DFT results

RuW₅N₆ in I4/mmm
functional: DFT (r2SCAN)
formation enthalpy: -0.34 eV/atom

Sc₇Sn₂N₆(0001) surface in P6₃/mmc
functional: r2SCAN+rVV10
surface energy: 0.87 J/m^2